DFT results

With r²SCAN+rVV10, we obtain for the reaction Al-N + NH3 → Al-NH2 + H-N of one molecule with one Al-N bond in AlN in the amorphous state (at one 2.06 Å bond picked for a low transition state, with the attacked Al bonded to 5 N, and the leaving N to 4 Al at angles of 99°, 116° and 137° to the bond, at the transition state) (remark: a learned potential made the glass; other bonds change too) an imaginary wavenumber with the rest of the glass held still of 545 cm-1, a distance from the attacked Al to the leaving N of 2.24 Å, a distance from the attacked Al to the molecule's N of 2.63 Å, a distance from the molecule's N to the transferred H of 1.21 Å and a distance from the leaving N to the transferred H of 1.35 Å.
Calculations on CH3OH(ads) → CH2OH(ads) + H(ads) on Mo(110) at a CH2CHCH2 precoverage of 2.7 nm⁻² (A = 1.12 nm²) with optB88-vdW//rev-vdW-DF2 (remark: the same calculation in rev-vdW-DF2 missed its lab check on clean surfaces' barriers; any barrier to entering the layer is left out) yield an energy of the transition state relative to the gas-phase reactant of 0.21 eV.
With CCSD(T)//ωB97X-D3(BJ), we obtain for the electron-induced loss of a singly charged oxygen cation from gas-phase YOBr leaving neutral YBr and 2 free electrons (remark: not checked against measurements) a thermochemical threshold energy at 0 K of 20.10 eV.
With CCSD(T)//ωB97X-D3(BJ), we obtain for the gas-phase dissociative ionization e⁻ + Ag(PMe3) → Ag⁺ + PMe3 + 2 e⁻ (remark: not checked against measurements) a thermochemical threshold energy at 0 K of 8.08 eV.